## Nb2Fe3Ir [R-3m]
r²SCAN results
(ρλ)_max (worst transport axis): 17.8 ×10⁻¹⁶ Ω m²